Simulation summary

| compound | functional | E_f [eV per atom] | experiment |
|---|---|---|---|
| AsGa | PET-MAD-S 1.6 (machine-learned potential) | -0.44 | formation enthalpy = -71 kJ/mol (298 K) |